{"compound": "trinickel silicide", "space_group": "I4/mmm, tetragonal", "system": "using the Ni3Ge cell parameters", "method": "DFT-LDA", "net magnetic moment [μB/atom]": 0.0}
{"compound": "CdFeBa2", "space_group": "R3m, rhombohedral", "method": "DFT-LDA", "net magnetic moment [μB/atom]": 0.0}